| compound | case | theory | remark | mean length of the stretching bonds [Å] |
|---|---|---|---|---|
| alpha-cristobalite SiO2 (101) surface carrying 4.9 × 10¹⁴ single silanols/cm² | band of the Si-O stretch of OH bonded to Al and Si (one mode per cell) at the reacting site after the step O-SiMe3* + AlMe2(OiPr) → O-AlMe(OiPr)* + SiMe4 (earlier: SiMe3(NMe2) binds at O-H and loses NMe2 as HNMe2), 1.6 nm² cell | DFT-PBEsol | the product may have lower forms | 1.698 |